Calculated properties

spinel magnesium gallate (Fd-3m, No. 227), H$_{i}^{0}$, 28 atoms per supercell, pure elements as reference by PBEsol (remark: doubtful: it includes the strain energy of another functional's geometry) → ΔE$_f$ 2.89 eV